Computed values

the La<sub>2</sub>Os(0 0 1) surface (Pnma) was studied in r2SCAN, where its surface energy γ equals 0.73 J/m^2.